We ran r2SCAN on CaLaB12 [Fm-3m] and found that its 5d orbital population per La atom (occupied states) is 1.6, its barycentre of the filled part of the La 5d band referenced to the Fermi energy is -4.79 eV, its 4f orbital population per La atom (occupied states) is 0.2, its barycentre of the filled part of the La 4f band referenced to the Fermi energy is -2.99 eV, its 2p orbital population per B atom (occupied states) is 2.5 and its barycentre of the filled part of the B 2p band referenced to the Fermi energy is -5.51 eV.
We ran r2SCAN on SrZnIn [P-6m2] and found that its 3d orbital population per Zn atom (occupied states) is 10, its barycentre of the filled part of the Zn 3d band referenced to the Fermi energy is -7.33 eV, its 5s orbital population per In atom (occupied states) is 1.6, its barycentre of the filled part of the In 5s band referenced to the Fermi energy is -5.43 eV, its 5p orbital population per In atom (occupied states) is 3.3 and its barycentre of the filled part of the In 5p band referenced to the Fermi energy is -1.64 eV.
When K2Na2HgAs2 [R-3m] is calculated with r²SCAN+rVV10, the 3p orbital population per K atom (occupied states) is 6.0, the occupied K 3p band center relative to the valence band maximum is -14.32 eV, the 5d orbital population per Hg atom (occupied states) is 9.9, the occupied Hg 5d band center relative to the valence band maximum is -7.04 eV, the 4s orbital population per As atom (occupied states) is 1.8 and the occupied As 4s band center relative to the valence band maximum is -9.54 eV.
We ran r2SCAN on Ba2SrGa2Si2 [Immm] and found that its 3p orbital population per Si atom (occupied states) is 3.6 and its barycentre of the filled part of the Si 3p band referenced to the Fermi energy is -2.00 eV.
We ran r2SCAN on Ba3CaPa2N6 [C2/m] and found that its 5p orbital population per Ba atom (occupied states) is 5.9, its occupied Ba 5p band center relative to the valence band maximum is -12.93 eV, its 6d orbital population per Pa atom (occupied states) is 2.1, its occupied Pa 6d band center relative to the valence band maximum is -2.51 eV, its 5f orbital population per Pa atom (occupied states) is 1.6 and its occupied Pa 5f band center relative to the valence band maximum is -1.40 eV.
When ZrTiPdAg [P4mm] is calculated with r2SCAN, the 4d orbital population per Ag atom (occupied states) is 9.7 and the barycentre of the filled part of the Ag 4d band referenced to the Fermi energy is -5.29 eV.
When Mg9InBi2 [P4/mmm] is calculated with r2SCAN, the 5s orbital population per In atom (occupied states) is 1.7, the barycentre of the filled part of the In 5s band referenced to the Fermi energy is -5.69 eV, the 5p orbital population per In atom (occupied states) is 3.7, the barycentre of the filled part of the In 5p band referenced to the Fermi energy is -2.44 eV, the 6s orbital population per Bi atom (occupied states) is 1.9 and the barycentre of the filled part of the Bi 6s band referenced to the Fermi energy is -11.54 eV.
When Ag2AuF6 [P21/c] is calculated with r2SCAN, the 4d orbital population per Ag atom (occupied states) is 9.6, the barycentre of the filled part of the Ag 4d band referenced to the Fermi energy is -2.02 eV, the 5d orbital population per Au atom (occupied states) is 8.7, the barycentre of the filled part of the Au 5d band referenced to the Fermi energy is -4.23 eV, the 2p orbital population per F atom (occupied states) is 5.6 and the barycentre of the filled part of the F 2p band referenced to the Fermi energy is -4.25 eV.